Compound; System; Functional; Remark; Result
A-lanthanum oxide; complex of a zirconium-for-lanthanum substitution and the oxygen vacancy, defect charge 0, S = 1/2, O position (4 × La, d_avg = 2.39 Å), ~Cs point symmetry; PBEsol on HSE06 geometries; this charge is never the stable one; "combined contribution of all lanthanum atoms to the net spin magnetisation 0.49 electrons; combined contribution of all oxygen atoms to the net spin magnetisation 0.36 electrons; combined contribution of all zirconium atoms to the net spin magnetisation 0.15 electrons"
zircon-type ZrSiO4; complex of a lanthanum-for-zirconium substitution and the oxygen vacancy, spin-1/2 center with charge 0, near-Cs symmetry; PBEsol on HSE06 geometries; this charge is never the stable one; "combined contribution of all lanthanum atoms to the net spin magnetisation 0.08 electrons; combined contribution of all oxygen atoms to the net spin magnetisation 0.33 electrons; combined contribution of all silicon atoms to the net spin magnetisation 0.51 electrons; combined contribution of all zirconium atoms to the net spin magnetisation 0.08 electrons"